TiSe$_2$ (titanium(IV) selenide), isolated sheet, in the TiS$_2$ lattice by PBEsol => density of states within about 0.2 eV of the Fermi level 0.357 states/eV per atom
YInGa$_4$N$_6$ [Cm, no. 8] by PW91 (remark: doubtful: it includes the strain energy of another functional's geometry) => formation energy -0.50 eV per atom